{"compound": "NiPtBi2", "space_group": "P-3m1", "method": "DFT-PBEsol", "elastic constant C13 [GPa]": 87.13, "elastic constant C33 [GPa]": 186.4, "elastic constant C44 [GPa]": 43.69, "Poisson's ratio (Hill average)": 0.351, "longitudinal speed of sound in a polycrystal [km/s]": 3.474, "transverse speed of sound in a polycrystal [km/s]": 1.663}
{"compound": "Co2 Y1 Zr1(110) slab", "space_group": "P4/mmm, #123", "system": "film thickness 9.0 Å", "method": "HSE12s", "theoretical band gap [eV]": 0.00}
{"compound": "RhIn2", "space_group": "I4/mcm", "system": "(101) surface, 10.7 Å film", "method": "DFT-HSE06", "work function [eV]": 4.36}
{"compound": "Al1 O6 Y3", "space_group": "Cmc2₁, #36", "method": "DFT-HSE06", "theoretical widest gap near the Fermi level [eV]": 6.105, "theoretical gap between filled and empty levels [eV]": 6.105}